Computed values

Task: estimate the PBEsol result for PtRuCaSi₂ (I-4m2).
Answer: ΔEf -0.9 eV per atom

Task: estimate the OFR2 result for Cu₇Rh (Fm-3m) (remark: doubtful: it includes the strain energy of another functional's geometry).
Answer: ΔEf 0.0 eV per atom

Task: estimate the HSE06 result for PtPd₃CoCu₅ (Pmm2).
Answer: ΔEf -0.2 eV per atom

Task: estimate the MS2 result for RhMnTiGe (F-43m).
Answer: ΔEf -0.7 eV per atom